First-principles data

GaS, sheet, two layers, parallel, S over Ga by HSE06@PBE → ionization energy 6.43 eV
CdInAlS₄, sheet by RPBE+D3 (remark: doubtful) → ionization energy 5.12 eV
BiSbSe3, sheet, two layers, parallel, Se over a deeper Se by HSE06+D3(BJ) (remark: doubtful) → ionization energy 5.56 eV
Ga2TeSe, sheet, two layers, turned 180°, Se over a hollow by PBE+D3 (remark: doubtful) → ionization energy 4.65 eV
MoTe₂ (molybdenum(IV) telluride), sheet, 180°-twisted bilayer with Te in the hollow position by rev-vdW-DF2 → ionization energy 5.11 eV
BiSbSTe₂, sheet by PBE+D3(BJ) (remark: doubtful) → ionization energy 5.11 eV
SnS₂ (tin(IV) sulfide), sheet, 2L, parallel orientation, S eclipsing S by LDA → ionization energy 6.85 eV
BiInSeTe₂, sheet, double layer, interlayer rotation 180°, Te at the In top site by LDA (remark: doubtful) → ionization energy 5.60 eV
Bi₂SeTe₂, sheet, 2L, parallel, top-layer Te over bottom-layer Bi by LDA → ionization energy 5.30 eV
WSeTe, sheet by r²SCAN (remark: doubtful) → ionization energy 5.46 eV
ZrSSe, sheet, two layers, turned 180°, S over Se by PBE+D3(BJ) (remark: doubtful) → ionization energy 5.79 eV
Bi₂Te₂S, sheet, 2L, θ = 180°, Te atop Te by PBE+D3(BJ) → ionization energy 5.19 eV
InS (indium(II) sulfide), sheet, double layer, interlayer rotation 180°, S at the In top site by LDA → ionization energy 6.26 eV
InGaS₂, sheet, 2L, θ = 0°, S aligned over a deeper S atom by LDA (remark: doubtful) → ionization energy 5.77 eV
HfSe₂ (hafnium(IV) selenide), sheet by PBE+D3(BJ) → ionization energy 5.47 eV
PtSSe, sheet, 2L, parallel orientation, Se eclipsing Se by HSE (remark: doubtful) → ionization energy 6.15 eV